DFT results

DD-r²SCAN gives a rhodium interstitial defect (Rh_i) in monoclinic hafnia (P21/c) (total magnetization (μB): 0 for q = +3, 1 for q = +2) (remark: a lower electronic state was found; such barriers missed their lab check, and real ones can be far lower) a Marcus capture barrier (electron capture at charge +3) of 1.09 eV.